First-principles data

* Hf2ZrPbO8 in I-4: r2SCAN meta-GGA (remark: doubtful: two programs disagree under PBEsol) mean Zr–neighbor distance (4 nearest neighbors) 2.074 angstrom, mean Hf–neighbor distance (4 nearest neighbors) 2.083 angstrom